LAK on r2SCAN geometries predicts that an O atom (bonded to 3 In and 1 Zn; 2.69 Å from the defect) at an O vacancy holding two H (charge 0; as two H on metals; the missing O was bonded to 3 In and 1 Ga; nearest metals Ga at 1.9 Å, In at 2.3 Å, In at 2.4 Å, In at 2.8 Å and In at 3.6 Å) in low-density a-InGaZnO$_{4}$ model with ρ = 5.53 g·cm⁻³ (remark: such values missed their lab check; a learned potential made the glass; includes a lasting rearrangement of the glass) has an electric quadrupole coupling constant C_Q of the O-17 nucleus of 2.91 MHz.